Computed values

[DFT (PBEsol)] ordered Sc0.5Al0.5N (Pmc21), -0.75% uniaxial strain along [010]: a = 3.395 Å, mass density = 3.535 g/cm^3, mean distance to the closest neighbouring atom = 1.934 Å, shortest Al–X distance (X in the first shell) = 1.869 Å, largest Al–ligand distance in the first coordination shell = 1.960 Å
[r2SCAN meta-GGA] Ti3Pt (Pm-3n), at 4.5 GPa: a = 4.980 Å, mass density = 9.107 g/cm^3, mean distance to the closest neighbouring atom = 2.564 Å, shortest Ti–X distance (X in the first shell) = 2.490 Å, largest Ti–ligand distance in the first coordination shell = 3.050 Å, volume change = -2.491 %; vs experimental value: Ti3Pt (A15, Pm-3n) at ambient pressure: a = 5.024 Å
[r2SCAN meta-GGA] InAl2PAs2 (P3m1), +1% uniaxial strain along [0001]: a = 4.052 Å, c = 10.09 Å, mass density = 4.048 g/cm^3, mean distance to the closest neighbouring atom = 2.453 Å, shortest In–X distance (X in the first shell) = 2.569 Å, largest In–ligand distance in the first coordination shell = 2.647 Å
[r2SCAN meta-GGA] Ge2Si3C2 (R3m): a = 3.442 Å, c = 61.28 Å, mass density = 4.017 g/cm^3, mean distance to the closest neighbouring atom = 2.047 Å, shortest Si–X distance (X in the first shell) = 1.888 Å, largest Si–ligand distance in the first coordination shell = 2.397 Å